Formula, Symmetry, Case, Functional, Remark, Result, lab value
In2Sc3N5, C2/m, -, r2SCAN+rVV10, doubtful: it includes the strain energy of another functional's geometry, ΔHf -1.36 eV atom⁻¹, -
orthorhombic MnTe, Cmc21, -, r2SCANh, -, theoretical bandgap 2.94 eV, "MnTe (B8, P63/mmc): optical gap 1.3 eV"
orthorhombic Al5P4As, Imm2, at 2 GPa, HSE06 hybrid DFT, -, theoretical bandgap 2.08 eV, -
Zr6RuAlC4, P-6m2, -, r2SCAN meta-GGA, -, density of states within about 0.4 eV of the Fermi energy 0.340 states/eV per atom, -
tetragonal YV2Ge2, I4/mmm, -, r2SCAN meta-GGA, -, ρ(300 K) 25.9 μΩ·cm, -
tetragonal Mg2La4TlGaN2, I4/mmm, -, r2SCAN meta-GGA, -, volume per atom 23.4 Å³/atom, -
CsKMg2SbAs, Imm2, -, DFT-LDA, -, ΔHf -0.67 eV atom⁻¹, -
monoclinic Sr2Mg2ZnAg3Si4, Cm, -, PET-MAD-S 1.6 (machine-learned potential), -, volume per atom 20.7 Å³/atom, -
orthorhombic CdBe2S2Se, Imm2, uniaxial [100] strain of +0.8%, r2SCAN meta-GGA, -, theoretical direct band gap 2.241 eV, -
Mg2NiN2, C2/m, "+3% biaxial strain in the (001) plane, other dimensions held", HSE06 hybrid DFT, doubtful, theoretical bandgap 1.01 eV, -
rhombohedral Gd6TeO12, R-3, -, mBEEF, -, maximum atom-resolved spin moment 6.820 Bohr magnetons, -
orthorhombic Mo5W3, Cmmm, -, HSEsol, -, density of states within about 0.2 eV of the Fermi energy 0.412 states/eV per atom, -